Simulation summary

| formula | system | functional | remark | result |
|---|---|---|---|---|
| substrate-free HfO2 film 8 cation layers thick, cut parallel to the (011) plane of the monoclinic P21/c crystal | 1 HF(ads) per side per cell, cell area 37 Å² | r2SCAN+rVV10 | not checked against measurements | mean bond length in cation plane 1 from each surface, averaged over both sides 2.077 Å; mean bond length in cation plane 2 from each surface, averaged over both sides 2.124 Å; mean bond length in cation plane 3 from each surface, averaged over both sides 2.122 Å; mean bond length in cation plane 4 from each surface, averaged over both sides 2.123 Å |
| a free-standing (011) film of 8 cation layers cut from polar orthorhombic (Pca21) ZrO2 | polar axis c, 1×2 cell, with 1 × (F⁻ added on the positive face and O replaced by F on the negative face) per 76 Å² cell | r2SCAN+rVV10 | not checked against measurements; it may have no barrier to the lower form; only metastable | mean bond length in cation plane 1 from the P+ surface 2.112 Å; mean bond length in cation plane 2 from the P+ surface 2.147 Å; mean bond length in cation plane 3 from the P+ surface 2.154 Å; mean bond length in cation plane 4 from the P+ surface 2.136 Å; mean bond length in cation plane 5 from the P+ surface 2.133 Å; mean bond length in cation plane 6 from the P+ surface 2.136 Å |
| substrate-free Hf0.5Zr0.5O2 film 5 cation layers thick, cut parallel to the (100) plane of the monoclinic P21/c crystal | Hf planes alternating with Zr planes, no capping or adsorbates | r2SCAN+rVV10 | not checked against measurements | mean metal–ligand bond distance ⟨d⟩ in metal layer 1 numbered from the termination with the higher vacuum level 2.078 Å; mean metal–ligand bond distance ⟨d⟩ in metal layer 2 numbered from the termination with the higher vacuum level 2.131 Å; mean metal–ligand bond distance ⟨d⟩ in metal layer 3 numbered from the termination with the higher vacuum level 2.133 Å; mean metal–ligand bond distance ⟨d⟩ in metal layer 4 numbered from the termination with the higher vacuum level 2.148 Å; mean metal–ligand bond distance ⟨d⟩ in metal layer 5 numbered from the termination with the higher vacuum level 2.050 Å |
| unsupported (100) slab of rutile TiO2 (space group P42/mnm) containing 6 cation layers | clean surface | r2SCAN+rVV10 | not checked against measurements | mean bond length in cation plane 1 from each surface, averaged over both sides 1.882 Å; mean bond length in cation plane 2 from each surface, averaged over both sides 1.938 Å; mean bond length in cation plane 3 from each surface, averaged over both sides 1.948 Å |